PBEsol predicts that Li$_3$AgSn$_2$O$_6$ (lithium silver tin oxide) in P2$_1$ has an average volume per atom of 13 A^3/atom.